adsorbed NH3 on the Ni-terminated (100) surface of δ-Ni2Si (axis convention b < a < c)
functional: r2SCAN+rVV10//rev-vdW-DF2
remark: the same calculation in rev-vdW-DF2 missed its lab check on binding energies
harmonic free energy of adsorption at 10 Pa (200 °C): -0.25 eV
harmonic free energy of adsorption at 10 Pa (300 °C): -0.04 eV
harmonic free energy of adsorption at 10 Pa (400 °C): 0.17 eV

gas-phase reaction Sr(acnac)2 → Sr(acnac) + acnac, acnac: 4-methylamino-3-penten-2-onato
functional: a collision-limit estimate on PBE0-D3(BJ)
remark: not checked against measurements
log10 of an upper bound on the high-pressure rate constant in s⁻¹ (200 °C): -26.5
log10 of an upper bound on the high-pressure rate constant in s⁻¹ (300 °C): -18.4
log10 of an upper bound on the high-pressure rate constant in s⁻¹ (400 °C): -12.6

CH3NCH2/W(110)
functional: detailed balance with unit sticking on r2SCAN+rVV10//rev-vdW-DF2
remark: the same calculation in rev-vdW-DF2 missed its lab check on binding energies
log10 of the desorption rate constant in s⁻¹ (200 °C): -15.8
log10 of the desorption rate constant in s⁻¹ (300 °C): -9.9
log10 of the desorption rate constant in s⁻¹ (400 °C): -5.9

vapor-phase conversion of PtCl2(CO) into PtH(OH)Cl2(CO) via H2O oxidative addition
functional: CCSD(T)//ωB97X-D3(BJ)
remark: the same calculation in ωB97M-V missed its lab check on transition metals' reaction enthalpies
reaction enthalpy at 298 K: 48.6 kJ/mol

dissociation of adsorbed cyclo[CH2CH2CH2CH2CH2CH2CH2CH] into cyclo[CH2CH2CH2CH2CH2CH2CHCH]* and H* on Ru(0001)
functional: rev-vdW-DF2
C-H distance in the transition state (breaking bond): 1.39 Å
magnitude of the transition state's imaginary frequency (rigid slab): 481 cm-1
net Bader charge on the adsorbate in the transition state: -0.13 e
zero-point correction to the forward barrier: -0.06 eV

Ta (Im-3m), Ca(Ta) defect
functional: LAK + defect scattering theory
residual resistivity in the dilute limit: 7.35 μΩ cm per at.%

electron-induced dipolar dissociation of gaseous RuOCl4 into Cl⁻ and RuOCl3⁺
functional: B2GP-PLYP-D3(BJ)//ωB97X-D3(BJ)
remark: not checked against measurements
thermochemical threshold energy at 0 K: 7.93 eV

β-Si3N4(0001) (NH2: 6.0 nm⁻², NH: 6.0 nm⁻²), etch step (*N)2(*NH)SnF + HF(g) + H2O(g) → (*N)2SnF2···*NH2 + H2O(g) (HF adding across the Sn-N back bond (to *NH), with H2O as the proton's relay; Sn in place of the reacting Si atom), 1.50 nm² cell
functional: HSE06-D3(BJ)//r2SCAN+rVV10 with a CCSD(T) cluster correction
remark: r2SCAN+rVV10 missed its lab check on barriers; a lower path may exist
activation barrier (from the adsorbed state): 1.27 eV
transition-state energy (relative to the separated reactants): 0.08 eV
reverse barrier (from the adsorbed products): 1.55 eV

electron-induced dipolar dissociation of gaseous SiClI into I⁻ and SiCl⁺
functional: PBE0-D3(BJ)//ωB97X-D3(BJ)
remark: not checked against measurements
thermochemical threshold energy at 0 K: 7.46 eV

corundum (Al2O3), Ni(i) defect, charge +2, 2 unpaired electrons
functional: DFT-r2SCAN
distance from Ni to O (the 6 nearest O): 1.97 Å
stretching force constant between Ni and O (the 6 nearest O): 8.1 eV/Å²
distance from Ni to Al (the 2 nearest Al): 2.24 Å
stretching force constant between Ni and Al (the 2 nearest Al): 9.6 eV/Å²

amorphous InGaZnO_x (In/Ga/Zn molar ratio 3/1/2), O atom (bonded to 2 In and 1 Ga; 3.38 Å from the defect) at interstitial H (charge +1; as a hydroxyl; nearest metals In at 2.6 Å, In at 2.6 Å, In at 2.7 Å, In at 3.1 Å and In at 3.3 Å)
functional: DFT-r2SCAN
remark: such values missed their lab check; a learned potential made the glass
quadrupole coupling C_Q of ¹⁷O: 5.37 MHz
field-gradient asymmetry η: 0.12

aqueous SiH(SiH3)(OH)-SiH3 + H3O⁺ reaction (acid hydrolysis of the Si–Si bond in a cluster model of silicon), 3 further explicit waters, etchant at 1 mol/L, associative path
functional: PBE0-D3(BJ)/SMD//B3LYP-D4
remark: this method missed its lab check; the change with temperature is unreliable; probably too high, as the hydronium must stay beside the bond
log10 of the Eyring rate per bond in s⁻¹ (80 °C, 1 mol/L of etchant): -11.2
log10 of the Eyring rate per bond in s⁻¹ (160 °C, 1 mol/L of etchant): -8.7

monoclinic HfO2, N(O) defect, charge +2, spin 1/2, on the O site with 3 Hf at a mean 2.08 Å, about C1 symmetry, nucleus: Hf with 7 O at 2.05 to 2.27 Å, 3.1 Å from the atom with the most spin
functional: r2SCAN on HSE06 geometries
remark: the isotropic part lacks core polarization
isotropic ¹⁷⁷Hf hyperfine coupling a: 18.1 MHz
axial ¹⁷⁷Hf hyperfine coupling b (A∥ = a + 2b): 1.51 MHz

amorphous InGaZnO_x (In/Ga/Zn molar ratio 3/1/1), Zn atom (bonded to 4 O; to 5 O without the defect; 2.22 Å from the defect) at an O vacancy holding one H (charge +1; as H on metal; the missing O was bonded to 1 In and 3 Zn; nearest metals In at 2.0 Å, Zn at 2.1 Å, Zn at 2.2 Å, Zn at 2.7 Å and Zn at 3.2 Å)
functional: DFT-r2SCAN
remark: not checked against measurements; a learned potential made the glass; without the cell's charged background, about 0.2 eV higher per unit of positive charge; with the core hole its sign may differ
initial-state Zn 1s binding-energy shift (relative to its element's mean in the defect-free film): 0.50 eV
initial-state Zn 1s binding-energy shift (relative to the same atom without the defect): 0.46 eV

Al2SiO5-covered GaN(0001), Al atom (bonded to 5 O at 1.72 to 2.21 Å; 1.9 Å into the amorphous Al2SiO5 from the interface at the Ga face (0001) of GaN) in a stack
functional: PBEsol ΔSCF on HSE06 geometries
remark: atoms' shifts narrowly missed their lab check; one small model of the interface; the frozen core made Al's shifts 12% off in test molecules
core-level Al 2p binding-energy shift (relative to the mean line inside the amorphous Al2SiO5): -0.45 eV
initial-state part of the Al 2p shift (relative to the mean line inside the amorphous Al2SiO5): -0.27 eV
final-state (screening) part of the Al 2p shift (relative to the mean line inside the amorphous Al2SiO5): -0.18 eV

wurtzite GaN (P63mc), K on Ga's site, net spin 2 μB at charge 0 and 1 μB at charge -1
functional: DFT-r2SCAN
remark: the spin is unsure; such energies were too low in their lab check
vertical emission energy if radiative (electron capture at charge 0): 1.30 eV
vertical photoionization energy (electron release from charge -1): 1.97 eV
vertical emission energy if radiative (hole capture at charge -1): 0.40 eV
vertical photoionization energy (hole release from charge 0): 1.06 eV

cubic rocksalt (B1) Zn0.67Mg0.33O doped with gallium on 12.5% of the cation sites, charge-balanced by vacancies on 6.25% of the cation sites, stress-free, one quasi-random Zn23Mg16Ga6O48 cell
functional: DFT-r2SCAN
remark: the same calculation in r2SCAN+rVV10 missed its lab check
energy relative to the wurtzite phase: -6.8 meV per formula unit

surface reaction between Zn(C2H5)* and IrF6* giving Zn(C2H5)F* and IrF5* on iridium (111)
functional: r2SCAN+rVV10//rev-vdW-DF2
remark: this method puts whole depositions too far uphill
reaction energy (each species adsorbed separately): -1.09 eV

Y5Ru2 (C2/c), r2SCAN structure, axes b < c < a
functional: LAK + Boltzmann transport with a constant mean free path
remark: not checked against measurements
transverse orbital magnetoresistance Δρ/ρ (averaged over three axes, with field times mean free path at 100 T nm): 5.5 %
transverse orbital magnetoresistance Δρ/ρ (averaged over three axes, with field times mean free path at 1000 T nm): 110 %
longitudinal orbital magnetoresistance Δρ/ρ (averaged over three axes, with field times mean free path at 100 T nm): 2.8 %
longitudinal orbital magnetoresistance Δρ/ρ (averaged over three axes, with field times mean free path at 1000 T nm): 47 %

H3PO4-induced splitting of MoO2(OH)-OMoO2OH (MoO3 model cluster) at its Mo–O bond under aqueous conditions, 3 further explicit waters, etchant at 1 mol/L, a path on which the metal first binds the new group
functional: ωB97M-V/SMD//B3LYP-D4
remark: this method missed its lab check; the change with temperature is unreliable; the metal has fewer neighbors than in many solids, so may react far more easily than its film; the metal may hold too few waters; ωB97M-V's barriers on metals are below measured ones; forms with a further bridge, which can be much lower, were left out
Gibbs energy barrier at 80 °C (largest rise from the reactants or any minimum reached first): 42.1 kJ/mol
log10 of the Eyring rate per bond in s⁻¹ (80 °C, 1 mol/L of etchant): 6.6
Gibbs energy barrier at 160 °C (largest rise from the reactants or any minimum reached first): 62.8 kJ/mol
log10 of the Eyring rate per bond in s⁻¹ (160 °C, 1 mol/L of etchant): 5.4

O vacancy that has trapped two H in amorphous In–Ga–Zn oxide of composition In:Ga:Zn = 5:1:3, mean over sites, Fermi level at the conduction band minimum, against ½O2 and ½H2
functional: HISS
remark: a learned potential made the glass; not checked against measurements
formation energy (charge +2): 2.66 eV
formation energy (charge 0): 3.79 eV

Ni2In3 (P-3m1), (0001) top surface, current along [11-20], single crystal with fully diffuse surfaces
functional: r2SCAN + a Boltzmann size-effect model
remark: not checked against measurements; its bulk resistivity comes from a calculation that missed its lab check
thin-film resistivity at 295 K (5 nm thick): 17.2 μΩ cm
thin-film resistivity at 295 K (10 nm thick): 11.9 μΩ cm
thin-film resistivity at 295 K (20 nm thick): 9.02 μΩ cm

α-cristobalite SiO2(101) surface with 4.9 single silanol groups per nm², C atom (in C5H5Ru; bonded to H, 2 C and Ru; one of 5 alike) of the adsorbed product of the step O-H* + RuCp2 → O-Ru(C5H5)* + CpH, coverage 0.61 per nm²
functional: PBEsol ΔSCF on r2SCAN+rVV10 geometries
remark: not checked against measurements; the product may have lower forms
core-level C 1s binding-energy shift (relative to C bonded to H, 2 C and Ru in gaseous RuCp2): 0.48 eV

the gas-phase reaction CoCl2(tmeda) + HF → CoFCl(tmeda) + HCl, tmeda: tetramethylethylenediamine
functional: PBE0-D3(BJ)
remark: not checked against measurements
reaction enthalpy at 298 K: 54.6 kJ/mol
reaction entropy at 298 K and 1 bar: 14 J/(mol K)